{"formula": "tetragonal CoIr6Al", "sg": "P4/mmm", "xc": "PET-OMat-S (machine-learned potential)", "volume [Å³/atom]": 14.0}
{"formula": "monoclinic Sn4Si9C", "sg": "Cm", "case": "under uniaxial strain of +1.6% in the [001] direction", "xc": "PET-MAD-S 1.6 (machine-learned potential)", "volume [Å³/atom]": 21.9}
{"formula": "CaV3O8", "sg": "P21/m", "xc": "r2SCAN", "volume [Å³/atom]": 12.4}
{"formula": "CaAl2Sb", "sg": "P4/mmm", "case": "on the lattice of CaIn2Sb", "xc": "HSE06", "calculated band gap [eV]": 0.00}